Calculated properties

Compound  Space group  System  Theory  Result
MgFe5O9  P2_1/c  -  r2SCAN+U  modulus of elasticity in shear 90 GPa; Young's modulus of elasticity 233 GPa
LuMg2  Fd-3m  -  DFT (r2SCAN)  bulk modulus 48 GPa
SrLa2O4  R-3m  -  r2SCAN+rVV10  modulus of elasticity in shear 44 GPa; Young's modulus of elasticity 116 GPa
LaRuIrSi2  P4/nmm  -  DFT (r2SCAN)  bulk modulus 164 GPa
Pb2InTe2I  Cmcm  (010) surface  r2SCAN+rVV10  surface energy σ 0.22 J m-2
Zr8O15H2  Pmm2  -  DFT (r2SCAN)  ε∞ (r2SCAN) 5.48
TlCa2Mo2ReO12  C2/c  -  DFT (r2SCAN)  atomic volume 14.4 Å³ per atom
Ba4TiBi4  P-43n  -  r2SCAN+rVV10  modulus of elasticity in shear 15 GPa; Young's modulus of elasticity 39 GPa